DFT results

formula  space group  system  theory  remark  result
MnS2  -  neutral S vacancy in a sheet, 36-atom cell  DFT (r2SCAN)  doubtful  E_vac − E_F 5.82 eV
C3Ta2V2  C2/m, no. 12  -  DFT (PBEsol)  -  ΔE_f -0.68 eV per atom
WC-type ZrSe  P-6m2  -  DFT (r2SCAN)  -  bulk modulus 126 GPa
Sc4Al3N7  R3m  -  hybrid DFT (HSE06)  -  calculated widest band gap in the vicinity of the Fermi level 1.364 eV; calculated highest occupied to lowest unoccupied eigenvalue gap 1.364 eV
AuNi2Zn  I4/mmm, no. 139  -  DFT (PBEsol)  -  DOS within ~0.4 eV of E_F 1.066 states/eV per atom
L12 MnPt3  -  Fe incorporated on the Mn sublattice, substituted fraction x = 1/8  HSE12s  -  spin polarization around the Fermi energy 7.15 %; M_tot per cell 43.1 μ_B; highest spin moment of any atom 4.429 μ_B
Ca2BN  C2/m  neutral Ca interstitial, 24-atom cell, from the pure elements  MS0  doubtful: it includes the strain energy of another functional's geometry  formation energy E_f 3.67 eV
Pt2Ta  Pnma, no. 62  -  hybrid DFT (HSE06)  doubtful: it includes the strain energy of another functional's geometry  ΔE_f -0.88 eV per atom